tetragonal Mo2 Pd1 V3 (No. 123), neutral molybdenum-on-vanadium antisite defect (next to 8 Mo and 6 V), 24-atom cell | HSE | density of states within about 0.4 eV of the Fermi level: 0.739 states/eV per atom
AsSe2, neutral Se vacancy (next to 1 As) in a sheet, 30-atom cell | HSE (remark: doubtful) | ionization energy: 5.43 eV
monoclinic Sb2 Sr1 (110) surface (No. 11), 6.4 Å film | r2SCAN+SOC | electron affinity: 3.97 eV
orthorhombic Ga1 P1 Sr1 (110) surface (No. 62), 7.7 Å film | r²SCAN | electron affinity: 3.04 eV
orthorhombic F3 Gd1 (100) surface (No. 62), 9.8 Å film | GGA-PBEsol | net magnetic moment: 1.75 μB/atom
YAgSn2Se4 (P2/m), neutral Se-on-Ag antisite, 32-atom cell | r²SCAN | mean outward shift of the defect site's first shell of neighbours: 0.276 Å | largest shift of a host atom: 0.817 Å
orthorhombic N2 Ta1 W1 (110) surface (No. 36), 4.1 Å film | BEEF-vdW (remark: doubtful: it includes the strain energy of another functional's geometry) | surface energy: 2.40 J/m2
triclinic Ag6 Co3 Ni5 Ru2 (No. 1) | r²SCAN (remark: doubtful) | volume: 13.7 Å³/atom
orthorhombic Al5 Ga1 P3 Sb3 (No. 25), neutral phosphorus-on-aluminum antisite defect (next to 4 P), 24-atom cell, from the pure elements | MACE-MPA-0 (machine-learned potential) | formation energy: 2.63 eV
monoclinic Al2 Ca3 Ga4 (No. 12), neutral vacant gallium site (4-fold site), 27-atom cell, from the pure elements | HSE (remark: doubtful: it includes the strain energy of another functional's geometry) | formation energy: 1.51 eV
trigonal Ag2 Cu7 (No. 162) | r2SCAN+D4+SOC | density of states within about 0.4 eV of the Fermi level: 0.292 states/eV per atom
β-Al2TiO5 (Cmcm), Sb substituting for Ti, 1 in 6 | WC | net spin moment of the cell: 0.998 μB | largest spin moment on one atom: 0.229 μB
orthorhombic Cu1 Ru6 Ta5 (No. 71), neutral hydrogen interstitial, 24-atom cell | r²SCAN | largest shift of a host atom: 0.246 Å
Cu5AlP (P4/mmm), neutral H interstitial, 28-atom cell | OFR2 | density of states within about 0.4 eV of the Fermi level: 0.278 states/eV per atom
trigonal Se6 Sn2 V1 (No. 162), atomically thin sheet, 1 layer | r2SCAN+D3(BJ) | cleavage energy: 0.34 J/m2
monoclinic C3 Mo2 W4 (No. 8) | BEEF-vdW (remark: doubtful: it includes the strain energy of another functional's geometry) | formation energy: -0.07 eV/atom
Hf1 In2 O5, film, in (001) orientation,, about 11 Å thick (on the ordered crystal's own axes), with V for the outermost In | HSE | net magnetic moment: 0.25 μB/atom
CuAg2TaSSe3 (Cm) | AM05 (remark: doubtful: it includes the strain energy of another functional's geometry) | formation energy: -0.45 eV/atom
triclinic Ag2 Pt1 Sr5 (No. 2), substitutional cobalt impurity at the platinum site, 1 in 4 | r²SCAN | substitution energy: 3.95 eV
orthorhombic Al3 Pt1 Rh1 Ru1 (No. 38) | PET-OMAD-S (machine-learned potential) (remark: without LO-TO splitting) | highest zone-center phonon frequency: 343 cm-1
AuAg2In (I-4m2), (100) surface, 8.3 Å film | WC (remark: doubtful) | density of states within about 0.2 eV of the Fermi level: 0.305 states/eV per atom
triclinic Ga2 Mg1 S1 Se1 Te2 (No. 1) | MACE-MPA-0 (machine-learned potential) | volume: 29.1 Å³/atom
Mn2Ir, (010) film, about 7 Å thick | GGA-PBEsol (remark: not the ground state; doubtful) | density of states within about 0.2 eV of the Fermi level: 1.048 states/eV per atom | spin polarisation near the Fermi level: -6.81 % | largest spin moment on one atom: 3.394 μB
tetragonal Ge4 Ni1 Pt3 Si4 (No. 123) | r2SCAN+rVV10 | density of states within about 0.4 eV of the Fermi level: 0.322 states/eV per atom
AgSnBi (I4mm), (100) surface, 8.4 Å film | r2SCAN+D3(BJ)-ATM | density of states within about 0.2 eV of the Fermi level: 0.453 states/eV per atom
Zr2IrCo3 (R-3m), neutral Ir vacancy, 24-atom cell | r²SCAN | density of states within about 0.4 eV of the Fermi level: 0.987 states/eV per atom | spin polarisation near the Fermi level: -21.11 % | net spin moment of the cell: 13.7 μB | largest spin moment on one atom: 1.593 μB
SrH4O2I2 (C2/m), Te substituting for I, 1 in 6 | HSE | calculated widest gap near the Fermi level: 2.756 eV | calculated gap between filled and empty levels: 1.552 eV | net spin moment of the cell: 1 μB | largest spin moment on one atom: 0.513 μB
monoclinic As2 O8 Si1 Sr1 (No. 12) | r²SCAN | volume: 12.5 Å³/atom
rhombohedral Ag2 Mg2 Sn2 Sr1 (10-10) surface (No. 166), 4.1 Å film | r²SCAN | surface energy: 0.85 J/m2
monoclinic Ag1 Cu4 (001) surface (No. 12), 4.1 Å film | HSE | work function: 4.15 eV
triclinic B4 Cu1 Li6 O10 (No. 1), neutral vacant lithium site (site 2 of 6), 42-atom cell | r2SCAN0 (remark: doubtful) | calculated widest gap near the Fermi level: 2.888 eV
trigonal Pt4 S4 Se3 Te1 (No. 156), neutral hydrogen interstitial, 36-atom cell | vdW-DF3-opt1 | density of states within about 0.4 eV of the Fermi level: 0.256 states/eV per atom